DFT results

UHf2C3 (Immm)
functional: r2SCAN
magnetic moment per atom: 0.00 Bohr magnetons per atom

CaMgGa6B2 (P3m1)
functional: r2SCAN
magnetic moment per atom: 0.00 Bohr magnetons per atom

LiSr2AuSb2 (P-6m2)
functional: LDA
magnetic moment per atom: 0.00 Bohr magnetons per atom

orthorhombic LiTh2AlSi2 (Imm2)
functional: r2SCAN
magnetic moment per atom: 0.00 Bohr magnetons per atom

cubic Ac2MgTl (Fm-3m)
functional: PBE
magnetic moment per atom: 0.00 Bohr magnetons per atom

rhombohedral Li2SnTeO6 (R3)
functional: HSE06
magnetic moment per atom: 0.00 Bohr magnetons per atom

tetragonal SrPt2Si2 (I4/mmm)
functional: PBE
magnetic moment per atom: 0.00 Bohr magnetons per atom

BiBeO2F (P4mm)
functional: r2SCAN
magnetic moment per atom: 0.00 Bohr magnetons per atom

orthorhombic ordered Mg0.25Hg0.75 (Imm2)
functional: r2SCAN
magnetic moment per atom: 0.00 Bohr magnetons per atom

PtZnSn (F-43m)
functional: r2SCAN
magnetic moment per atom: 0.00 Bohr magnetons per atom

tetragonal Cs2CrCl6 (I4/mmm)
functional: r2SCAN
remark: the magnetic order is undecided
magnetic moment per atom: 0.00 Bohr magnetons per atom

Zn2TiO4 (Cc)
functional: r2SCAN
magnetic moment per atom: 0.00 Bohr magnetons per atom

delafossite copper scandium oxide (R-3m)
functional: r2SCAN+rVV10
magnetic moment per atom: 0.00 Bohr magnetons per atom

Ba3Al4Ge4 (Immm)
functional: r2SCAN
magnetic moment per atom: 0.00 Bohr magnetons per atom

monoclinic K3Nb2AsSe11 (Cc)
functional: r2SCAN+rVV10
magnetic moment per atom: 0.00 Bohr magnetons per atom

monoclinic PbSi5O12 (C2/m)
functional: r2SCAN
magnetic moment per atom: 0.00 Bohr magnetons per atom